Computed values

We ran DFT-LDA on Hf₀.₅Zr₀.₅O₂ in the polar orthorhombic Pca2_1 phase (σ = 0, Hf₁₆Zr₁₆O₆₄ SQS (one configuration), homogeneous P reversal through Pbcm, O anions traversing the metal planes) (remark: the same calculation in r2SCAN+rVV10 missed its lab check; real films switch at far lower fields) and found that its intrinsic coercive field for forward switching, from the steepest slope of the energy path is 16.1 MV/cm and its intrinsic coercive field from the maximum slope of the switching path, backward is 16.1 MV/cm. When polar orthorhombic (Pca21) ZrO2 with Si on 6.25% of the cation sites ((111) film at 0% biaxial strain, one quasi-random Zr30Si2O64 cell, uniform polarization reversal with oxygen crossing the cation planes, through Pbcm) is calculated with GGA-PBEsol (remark: the same calculation in r2SCAN+rVV10 missed its lab check; real films switch at far lower fields), the intrinsic coercive field for forward switching, from the steepest slope of the energy path is 17.1 MV/cm and the intrinsic coercive field from the maximum slope of the switching path, backward is 19.3 MV/cm. We ran r²SCAN on polar orthorhombic (Pca21) HfO₂ with Nb on 12.5% of the cation sites and N on 6.25% of the anion sites (stress-free, single Hf₂₈Nb₄O₆₀N₄ special quasirandom structure, collective polarization reversal through the nonpolar tetragonal intermediate) (remark: the same calculation in r2SCAN+rVV10 missed its lab check; the tetragonal structure is distorted; real films switch at far lower fields) and found that its intrinsic coercive field for forward switching, from the steepest slope of the energy path is 15.0 MV/cm and its intrinsic coercive field from the maximum slope of the switching path, backward is 15.8 MV/cm. We ran DFT-LDA on Ce-doped o-ZrO₂ (Pca2₁) at 12.5% of the cation sites, with the dopants layered in successive adjacent cation planes perpendicular to b (zero stress, Zr₂₈Ce₄O₆₄ supercell, homogeneous switching via Pbcm with O atoms crossing the cation planes) (remark: the same calculation in r2SCAN+rVV10 missed its lab check; real films switch at far lower fields) and found that its intrinsic coercive field for forward switching, from the steepest slope of the energy path is 13.2 MV/cm and its intrinsic coercive field from the maximum slope of the switching path, backward is 13.2 MV/cm.